Calculated properties

With r²SCAN+rVV10, we obtain for one adsorbed Ni atom on a (111)-oriented Ag substrate compressed by 1.5% along both in-plane directions a minimum adatom–Ag distance at the TS of the lowest-barrier hop of 2.48 Å, a transition-state height above the clean surface's topmost atom, for the lowest-barrier hop of 1.86 Å, a Bader charge at the transition state for the most favourable hop of 0.13 e and an adatom spin moment magnitude (Hirshfeld) at the lowest-barrier hopping saddle point of 1.10 μ_B.